First-principles data

With r²SCAN+rVV10, we obtain for dicobalt hexacarbonyl tert-butylacetylene adsorbed on fluorinated α-Al2O3(0001), with 15.3 bridging F per nm² (coverage 0.73 per nm², intact) a shortest nonbonded distance from adsorbate H to surface F of 2.31 Å and a largest change in Co-Co bond length on adsorption of 0.011 Å.